{"formula": "reactant complex (RC) for GaF₃ + CH₃C(O)OH → Ga(CH₃C(O)O)F₂ + HF (protolysis, gas phase)", "case": "2S+1 = 1", "xc": "ωB97M-V//ωB97X-D3(BJ)", "remark": "not checked against measurements", "H_rel (298 K, separated reactants as zero) [kJ/mol]": -156.6}
{"formula": "reactant complex of the gas-phase protolysis Pt(MeCp)(CH3)F2 + HF → Pt(MeCp)F3 + CH4", "case": "2S+1 = 1", "xc": "PW6B95-D3(BJ)//ωB97X-D3(BJ)", "remark": "not checked against measurements", "H_rel (298 K, separated reactants as zero) [kJ/mol]": -63.8}
{"formula": "gas-phase adduct of Mo(CH₂CHCHCH₂)₂ with HCl preceding oxidative addition to form MoH(CH₂CHCHCH₂)₂Cl", "case": "triplet spin state", "xc": "PW6B95-D3(BJ)//ωB97X-D3(BJ)", "remark": "not checked against measurements", "H_rel (298 K, separated reactants as zero) [kJ/mol]": -6.1}
{"formula": "the reactant complex of the gas-phase abstraction Ta(CH3)3Cl2 + Br → Ta(CH2)(CH3)2Cl2 + HBr", "case": "doublet", "xc": "PBE0-D3(BJ)//ωB97X-D3(BJ)", "remark": "not checked against measurements", "H_rel (298 K, separated reactants as zero) [kJ/mol]": -9.4}
{"formula": "reactant complex of the gas-phase ligand exchange Ga(CH3)3 + Si(CH3)3(N(CH3)2) → Ga(N(CH3)2)(CH3)2 + Si(CH3)4", "case": "2S+1 = 1", "xc": "PW6B95-D3(BJ)//ωB97X-D3(BJ)", "remark": "not checked against measurements", "H_rel (298 K, separated reactants as zero) [kJ/mol]": -69.5}
{"formula": "encounter complex in the gas-phase protolytic reaction of Ga(C₂H₅)₃ with CH₃CH₂OH yielding Ga(CH₃CH₂O)(C₂H₅)₂ and C₂H₆", "case": "2S+1 = 1", "xc": "PBE0-D3(BJ)//ωB97X-D3(BJ)", "remark": "not checked against measurements", "H_rel (298 K, separated reactants as zero) [kJ/mol]": -50.3}
{"formula": "pre-reactive complex of the abstraction Nb(CH₃O)₅ + Cl → Nb(CH₃O)₄(HCHO) + HCl in the gas phase", "case": "spin doublet", "xc": "PW6B95-D3(BJ)//ωB97X-D3(BJ)", "remark": "not checked against measurements", "H_rel (298 K, separated reactants as zero) [kJ/mol]": -95.2}
{"formula": "reactant complex of the gas-phase abstraction Ru(CH3)Cp(CO)2 + CH3 → Ru(CH2)Cp(CO)2 + CH4", "case": "spin doublet", "xc": "PW6B95-D3(BJ)//ωB97X-D3(BJ)", "remark": "not checked against measurements", "H_rel (298 K, separated reactants as zero) [kJ/mol]": -1.9}